Mg3ZnO4 [P-6m2] / SevenNet-l3i5 (machine-learned potential) / energy of formation -2.34 eV per atom
CaCoF6 [R-3m] / r2SCAN+rVV10 / energy of formation -2.72 eV per atom
MgCdSn2P2As2 [P1] / r²SCAN / energy of formation -0.30 eV per atom
TaTiSi [I4/mmm] / GGA-PBEsol / energy of formation -0.63 eV per atom
TaNb2N [C2/m] / r2SCAN+rVV10 / energy of formation -0.74 eV per atom
Mg3Rh2Ni [Cmmm] / LDA / energy of formation -0.35 eV per atom
MgYNO [P4/mmm] / RPA@r2SCAN / energy of formation -2.33 eV per atom
YRh2NiB [P4/mmm] / r²SCAN / energy of formation -0.75 eV per atom
Ga3PAsSb [Cm] / SOGGA / energy of formation -0.19 eV per atom
BeC2 [P42/mnm] / HSE (remark: doubtful: it includes the strain energy of another functional's geometry) / energy of formation 0.81 eV per atom
PbSnSTe [P21/m] / r²SCAN / energy of formation -0.45 eV per atom
ZrPtPdAu [Pmmm] / vdW-DF-cx / energy of formation -0.64 eV per atom
BaTl2S2Se2 [Cccm] / MACE-MPA-0 (machine-learned potential) / energy of formation -0.75 eV per atom
V2In [I4/mmm] / HSE / energy of formation -0.04 eV per atom
In2Si2TeS5 [Cm] / BEEF-vdW / energy of formation -0.56 eV per atom
SbGaS3 [R3c] / HSE / energy of formation -0.34 eV per atom
CdCuO2 [I-42d] / r2SCAN+rVV10 / energy of formation -0.82 eV per atom
K2ScSbTe2S2 [P2/m] / SevenNet-0+D3(BJ) (machine-learned potential) / energy of formation -1.06 eV per atom
B2CSe [I-42d] / MACE-MPA-0 (machine-learned potential) / energy of formation 0.10 eV per atom
2H-CuAlO2 [P63/mmc] / r²SCAN / energy of formation -2.34 eV per atom
In6SeS3 [Pm] / r²SCAN / energy of formation -0.50 eV per atom
Na2CuSnCl6 [R3] / HSE / energy of formation -1.24 eV per atom
Ba2TiPtO6 [Fm-3m] / WC (remark: doubtful: it includes the strain energy of another functional's geometry) / energy of formation -2.38 eV per atom
Zr2RuHg [P4/mmm] / SCAN+rVV10 / energy of formation -0.55 eV per atom